DFT results

Crystal, Symmetry, Method, Atomic volume [A^3/atom]
Cr-Ir compound CrIr, Pmma, SevenNet-0 (machine-learned potential), 13.3
scandium selenide ScSe2, P4/nmm, r²SCAN, 20.4